Calculated properties

equilibrium [BiF₃(H₂O)₂](aq) + F⁻(aq) ⇌ [BiF₄(H₂O)]⁻(aq) + H₂O
functional: ωB97M-V/C-PCM//B3LYP-D4 with no outer waters
remark: the same calculation in ωB97M-V/SMD missed its lab check
binding constant expressed as log10 K at 25 °C: 14.2